* HfS₂, isolated sheet: DFT-HSE06 electron affinity χ 4.9 eV
* BiSbSe₂Te, isolated sheet, biaxial strain ε_∥ = +3%: PW91 calculated minimum direct band gap 1.049 eV